Computed values

crystal & space group & case & theory & remark & result & measured \\
\hline
Ti$_2$TeSe$_6$ & C2/m & - & HSE06+SOC & - & intrinsic conductivity per unit relaxation time (σ/τ) at T = 300 K 0.0016 ×10¹⁸ per Ω m s; intrinsic conductivity per unit relaxation time (σ/τ) at T = 600 K 0.17 ×10¹⁸ per Ω m s; intrinsic conductivity per unit relaxation time (σ/τ) at T = 900 K 1.1 ×10¹⁸ per Ω m s & - \\
SrGeO$_3$ & C2/c & - & r2SCAN meta-GGA & - & α$_e$ 2.50; polaron binding energy for electrons 130 meV; polaron effective mass m*$_p$ (electron) 0.70 m₀; Fröhlich α (holes) 6.89; averaged LO-phonon energy E$_{LO}$ 50 meV & - \\
3R-MoSeS & R3m & calculated at 600 K & r2SCAN+rVV10 & - & third- to second-order force ratio F$_3$/F$_2$ in percent at classical thermal displacements 17; four-phonon scattering as a percentage of all scattering of heat-carrying phonons 3; off-diagonal contribution to lattice thermal conductivity in percent 0.00 & - \\
LaTa7O19 & P-6c2 & - & r2SCAN meta-GGA & - & ordinary refractive index 2.240; n (E ∥ c) 2.310 & - \\
Hg$_2$P$_3$Cl & C2/c & holes & r2SCAN+SOC & - & peak thermoelectric power factor per relaxation time at 300 K 7.3 ×10¹⁰ W/(m K² s); peak thermoelectric power factor per relaxation time at 600 K 19 ×10¹⁰ W/(m K² s); peak thermoelectric power factor per relaxation time at 900 K 32 ×10¹⁰ W/(m K² s) & - \\
vacancy-ordered double perovskite Rb$_2$PtI$_6$ & - & holes & r2SCAN+SOC & The undoped crystal's own electrons and holes change the coefficient by 10 μV/K or more up to 10¹⁹ per cm³ at 600 K and up to 10²⁰ at 900 K, and the second set's often at heavier doping and lower temperature too. Those values, of which some even have their sign reversed, hang on the gap, and on giving electrons and holes the same relaxation time. r2SCAN usually makes a gap too narrow. HSE06 gives these bands a gap of 0.91 eV & S at carrier concentration 1e+18 cm⁻³ and T = 600 K -127 uV/K; S at carrier concentration 1e+19 cm⁻³ and T = 600 K 356 uV/K; S at carrier concentration 1e+20 cm⁻³ and T = 600 K 287 uV/K; S at carrier concentration 1e+21 cm⁻³ and T = 600 K 126 uV/K & - \\
Pb2GdAl3O8 & Pn-3m & - & r2SCAN and HSE06 & - & highest longitudinal-optic (LO) polar mode frequency 953 cm-1 & - \\
Ba$_6$Re$_2$ON$_6$ & R$\bar{3}$ & calculated at 300 K & r2SCAN meta-GGA & metallic, and in good metals electrons carry most of the heat; the lattice part leaves out scattering by electrons, so may be too high & lattice contribution to the thermal conductivity along a within one grain of size 100 nm 1.3 W/m·K; lattice thermal conductivity along the b axis within a single 100 nm grain 1.3 W/m·K; c-axis lattice thermal conductivity of a single 100 nm grain 0.91 W/m·K & - \\
alpha-MoO3 & Pnma & - & r2SCAN+rVV10 & without LO-TO splitting & top zone-centre optical mode 1058 cm-1 & highest zone-centre phonon = 995 cm⁻¹ (α, orthorhombic, powder, Raman-active modes only, Raman scattering) \\
PtSnSe4 & C2/m & - & r2SCAN+SOC & The undoped crystal's own electrons and holes change the coefficient by 10 μV/K or more up to 10¹⁹ per cm³ at 900 K, and the second set's often at heavier doping and lower temperature too. Those values hang on the gap, and on giving electrons and holes the same relaxation time. r2SCAN usually makes a gap too narrow. HSE06 gives these bands a gap of 0.99 eV & undoped Seebeck coefficient at 600 K in the density-of-states scattering model 560 uV/K; undoped Seebeck coefficient at 900 K in the density-of-states scattering model 380 uV/K & - \\
FeScTeO$_6$ & P4$_2$nm & - & r2SCAN+U & - & averaged Fe self-IFC 222 N/m; averaged Sc self-IFC 253 N/m; averaged Te self-IFC 697 N/m; averaged O self-IFC 230 N/m & - \\
CuCd$_2$GaTe$_4$ & I$\bar{4}$2m & - & HSE06+SOC & - & intrinsic a-axis conductivity normalised by the relaxation time τ at 600 K 6.6e-05 ×10¹⁸ per Ω m s; intrinsic a-axis conductivity normalised by the relaxation time τ at 900 K 0.0044 ×10¹⁸ per Ω m s; σ$_{cc}$/τ at zero doping and T = 600 K 5.8e-05 ×10¹⁸ per Ω m s; σ$_{cc}$/τ at zero doping and T = 900 K 0.0038 ×10¹⁸ per Ω m s & - \\
BaCa$_2$MgSi$_2$O$_8$ & P$\bar{3}$m1 & holes & HSE06+SOC & - & S at carrier concentration 1e+18 cm⁻³ and T = 900 K 834 uV/K; S at carrier concentration 1e+19 cm⁻³ and T = 900 K 636 uV/K; S at carrier concentration 1e+20 cm⁻³ and T = 900 K 439 uV/K; S at carrier concentration 1e+21 cm⁻³ and T = 900 K 248 uV/K & - \\
Ge$_7$Si$_9$ & Pm & electrons & HSE06+SOC & - & peak thermoelectric power factor per relaxation time at 300 K 12 ×10¹⁰ W/(m K² s); peak thermoelectric power factor per relaxation time at 600 K 38 ×10¹⁰ W/(m K² s); peak thermoelectric power factor per relaxation time at 900 K 68 ×10¹⁰ W/(m K² s) & - \\
Bi$_2$SbSe$_3$ & P$\bar{3}$m1 & - & r2SCAN+rVV10 & - & rms thermal displacement of Bi atoms parallel to c at 298 K 0.133 Å; root-mean-square displacement of bismuth perpendicular to the c axis at 298 K 0.103 Å; rms thermal displacement of Sb atoms parallel to c at 298 K 0.164 Å; root-mean-square displacement of antimony perpendicular to the c axis at 298 K 0.116 Å; rms thermal displacement of Se atoms parallel to c at 298 K 0.118 Å; root-mean-square displacement of selenium perpendicular to the c axis at 298 K 0.100 Å & - \\
Mg$_2$Ni$_3$O$_8$ & C2/m & calculated at 300 K & r2SCAN+U & - & lattice contribution to the thermal conductivity along a within one grain of size 100 nm 9.2 W/m·K; lattice thermal conductivity along the b axis within a single 100 nm grain 17 W/m·K; c-axis lattice thermal conductivity of a single 100 nm grain 17 W/m·K & - \\